Calculated properties

We ran r2SCAN meta-GGA on α-silver metavanadate and found that its crystal density is 4.76 g/cm³, its decomposition energy ΔEd (compound minus competing phases) is 5 meV atom⁻¹ and its cohesion energy is 5.06 eV/atom. In the lab, AgVO3 (orthorhombic) shows a density of 5200 kg/m³.